Calculated properties

transition-state theory on ωB97M-V//r2SCAN+rVV10 predicts that the etch step (*O)2(*SiH)SiF + HF(g) → (*O)2SiF2 + *SiH2 (HF breaking the Si-Si dimer bond; O inserted in two of its back bonds) on Si(100)-(2×1):H with one H on each dimer atom (1.18 nm² cell) (remark: r2SCAN+rVV10 missed its lab check on barriers) has a log10 of the rate of crossing the barrier in s⁻¹ (from the gas at 1 Torr, per free site, 25 °C) of -21.0, a log10 of the rate of crossing the barrier in s⁻¹ (from the gas at 1 Torr, per free site, 250 °C) of -10.7, a log10 of the rate of crossing the barrier in s⁻¹ (from the gas at 1 Torr, per free site, 600 °C) of -5.2, a log10 of the rate constant of crossing the barrier in s⁻¹ (from the adsorbed state, 25 °C) of -15.7 and a log10 of the rate constant of crossing the barrier in s⁻¹ (from the adsorbed state, 250 °C) of -3.9.

transition-state theory on r2SCAN+rVV10 predicts that the etch step (*O)3Si(OH) + HF(g) → (*O)3SiF + H2O(g) (HF replacing OH) on OH-terminated a-SiO2, 4.1 OH/nm² (at a site where one Si atom starts bonded to O at 1.59, O at 1.61, O at 1.64, O at 1.65 Å, 1.45 nm² cell) (remark: this method missed its lab check on barriers; a lower path may exist; one patch of a glass that a learned potential made; one site of one small amorphous model; the surface is metastable, as it has a lower form) has a log10 of the rate of crossing the barrier in s⁻¹ (from the gas at 1 Torr, per free site, 250 °C) of -4.7, a log10 of the rate of crossing the barrier in s⁻¹ (from the gas at 1 Torr, per free site, 600 °C) of -1.9, a log10 of the rate constant of crossing the barrier in s⁻¹ (from the adsorbed state, 25 °C) of -11.4, a log10 of the rate constant of crossing the barrier in s⁻¹ (from the adsorbed state, 250 °C) of -1.0 and a log10 of the rate constant of crossing the barrier in s⁻¹ (from the adsorbed state, 600 °C) of 4.5.